compound & space group & system & theory & remark & result \\
\hline
Sr$_{4}$Mg$_{3}$ & - & (110) slab, t ≈ 9 Å, outermost Mg atoms replaced with Zn & DFT-r2SCAN & doubtful & density of states within about 0.2 eV of the Fermi level 0.789 states/eV per atom \\
PtPd$_{6}$Au$_{2}$ & C2/m, monoclinic & - & BEEF-vdW & - & density of states within about 0.2 eV of the Fermi level 1.552 states/eV per atom \\
ordered Hf$_{0.5}$Ti$_{0.5}$Ni(010) slab & P2$_{1}$/m, monoclinic & film 7.9 angstroms in thickness & DFT-r2SCAN & - & density of states within about 0.2 eV of the Fermi level 0.829 states/eV per atom \\
Ni$_{2}$CuSb & - & (110) slab, t ≈ 10 Å, outermost Cu atoms replaced with Au & DFT (LDA) & - & density of states within about 0.2 eV of the Fermi level 0.622 states/eV per atom \\
Zr$_{5}$TiC$_{6}$(100) slab & C2/m, monoclinic & film 20.8 angstroms in thickness & r2SCAN+SOC & - & density of states within about 0.2 eV of the Fermi level 0.121 states/eV per atom \\
La2Cu2O5 & Pbam & (100) surface, 8.1 Å film & DFT-r2SCAN & - & density of states within about 0.2 eV of the Fermi level 0.405 states/eV per atom \\
Ir3Co4 & P-1 & (001) surface, 11.6 Å film & DFT-HSE06 & - & density of states within about 0.2 eV of the Fermi level 0.402 states/eV per atom \\
CuZnBi(110) slab & F$\bar{4}$3m, cubic & film 6.6 angstroms in thickness & HISS & - & density of states within about 0.2 eV of the Fermi level 0.187 states/eV per atom \\
Ti6MoCu & I4/mmm & (100) surface, 10.7 Å film & SOGGA & - & density of states within about 0.2 eV of the Fermi level 1.241 states/eV per atom \\
LaSnSe & I4/mmm, tetragonal & - & DFT-PBEsol & - & density of states within about 0.2 eV of the Fermi level 0.501 states/eV per atom; shear modulus (Hill average) 36.55 GPa; Young's modulus (Hill average) 91.75 GPa; elastic constant C11 121.3 GPa; elastic constant C12 64.29 GPa; elastic constant C13 30.43 GPa \\
Mg$_{2}$NbPd$_{3}$(101) slab & P4/mmm, tetragonal & film 14.1 angstroms in thickness & DFT-r2SCAN & - & density of states within about 0.2 eV of the Fermi level 0.512 states/eV per atom \\
Sr$_{2}$Cu$_{6}$As$_{5}$(101) slab & I4/mmm, tetragonal & film 12.4 angstroms in thickness & TASK & doubtful: the cells may differ in a second way, such as a distortion that only some of them made, so their differences needn't come from the stated change & density of states within about 0.2 eV of the Fermi level 0.307 states/eV per atom \\
MgTi$_{2}$Pt$_{2}$(100) slab & P4/mbm, tetragonal & film 7.5 angstroms in thickness & optB88-vdW & - & density of states within about 0.2 eV of the Fermi level 1.180 states/eV per atom \\
Pd$_{2}$Au$_{2}$Ag$_{3}$(110) slab & C2/m, monoclinic & film 3.7 angstroms in thickness & r2SCAN+SOC & doubtful & density of states within about 0.2 eV of the Fermi level 0.510 states/eV per atom \\
Ta$_{2}$Ru$_{3}$IrAl$_{2}$(110) slab & P4mm, tetragonal & film 10.8 angstroms in thickness & mBEEF & - & density of states within about 0.2 eV of the Fermi level 0.335 states/eV per atom \\
Y$_{4}$RuNi$_{3}$(110) slab & P4/mmm, tetragonal & film 7.1 angstroms in thickness & r2SCAN+rVV10 & - & density of states within about 0.2 eV of the Fermi level 0.860 states/eV per atom \\
La$_{2}$CrAl$_{3}$(10$\bar{1}$0) slab & P6$_{3}$/mmc, hexagonal & film 9.9 angstroms in thickness & DFT-HSE06 & - & density of states within about 0.2 eV of the Fermi level 0.463 states/eV per atom; spin polarisation near the Fermi level 14.98 %; largest spin moment on one atom 3.905 μB \\
LaYRuCu(110) slab & F$\bar{4}$3m, cubic & film 9.8 angstroms in thickness & WC & doubtful & density of states within about 0.2 eV of the Fermi level 0.708 states/eV per atom \\
Hf$_{3}$RhCu$_{2}$ & - & (110) slab, film thickness ~9 Å, {110}-oriented with respect to the parent cubic axes & DFT-PBEsol & - & density of states within about 0.2 eV of the Fermi level 0.905 states/eV per atom \\
La$_{2}$RhSn$_{4}$(010) slab & Amm2, orthorhombic & film 11.5 angstroms in thickness & DFT-PBEsol & - & density of states within about 0.2 eV of the Fermi level 0.766 states/eV per atom \\
Co$_{6}$GaAl$_{5}$(010) slab & Cmmm, orthorhombic & film 6.0 angstroms in thickness & DFT (LDA) & - & density of states within about 0.2 eV of the Fermi level 0.938 states/eV per atom \\
Ti$_{4}$RuAlN$_{2}$(11$\bar{2}$0) slab & P$\bar{6}$m2, hexagonal & film 5.9 angstroms in thickness & DFT-PBEsol & - & density of states within about 0.2 eV of the Fermi level 0.653 states/eV per atom \\
SrLa$_{2}$(110) slab & I4/mmm, tetragonal & film 5.3 angstroms in thickness & DFT-PBEsol & doubtful & density of states within about 0.2 eV of the Fermi level 2.250 states/eV per atom \\
NbInS$_{2}$(11$\bar{2}$0) slab & P$\bar{6}$m2, hexagonal & film 9.8 angstroms in thickness & HSE12s & doubtful & density of states within about 0.2 eV of the Fermi level 0.299 states/eV per atom \\